a (100)-oriented Al2Ga2InP5 surface (No. 119) (film thickness 3.9 Å) was studied in DFT (PBEsol), where its γ_surf equals 0.70 J/m².
Within r2SCAN meta-GGA, a (110)-oriented AlMnNiRh surface (No. 216) (film thickness 8.3 Å) (remark: doubtful: it includes the strain energy of another functional's geometry) is found to have a γ_surf of 2.00 J/m².
Within DFT (PBEsol), the (110) surface of Co5InAl4 (P4/mmm) (6.0 Å film) is found to have a γ_surf of 2.20 J/m².
Within DFT (PBEsol), a (11-20)-oriented Mg4PtSi2 surface (No. 166) (film thickness 6.6 Å) is found to have a γ_surf of 0.99 J/m².
Within PET-MAD-S 1.6+D3(BJ) (machine-learned potential), the (11-20) surface of RaSnF6 (R-3) (7.6 Å film) is found to have a γ_surf of 0.44 J/m².
a (100)-oriented InPt3 surface (No. 139) (film thickness 6.1 Å) was studied in PET-OMat-S (machine-learned potential), where its γ_surf equals 1.33 J/m².
a (10-10)-oriented Br6Ca2Pb surface (No. 162) (film thickness 12.6 Å) was studied in HSE06 hybrid DFT, where its γ_surf equals 0.30 J/m².
Within DFT (PBEsol), a (100)-oriented BaS3 surface (No. 41) (film thickness 13.7 Å) is found to have a γ_surf of 0.29 J/m².
Within HSE06 hybrid DFT, a (100)-oriented Cu2O2S2Sr2Zn surface (No. 139) (film thickness 7.9 Å) is found to have a γ_surf of 0.80 J/m².
The (110) surface of BaSrTe2 (P4/mmm) (17.0 Å film) was studied in DFT (PBEsol), where its γ_surf equals 0.29 J/m².
Within DFT (PBEsol), a (11-20)-oriented Cd3S4Zn surface (No. 160) (film thickness 4.0 Å) is found to have a γ_surf of 0.35 J/m².
Within HSE06 hybrid DFT, a (11-20)-oriented Al3InP2Sb2 surface (No. 156) (film thickness 6.3 Å) is found to have a γ_surf of 0.60 J/m².